First-principles data

GGA-PBEsol run on NaLaHfSnO6 in R3 finished: CBM effective mass = 0.59 m_0
r2SCAN meta-GGA run on tetragonal TiSiO4 in I-4m2 (remark: doubtful) finished: CBM effective mass = 1.13 m_0
mBEEF run on rhombohedral In2Al3P4Sb in R3m finished: CBM effective mass = 0.16 m_0
r2SCAN+D3(BJ) run on orthorhombic Ba3MgO4 in Cmmm finished: CBM effective mass = 0.56 m_0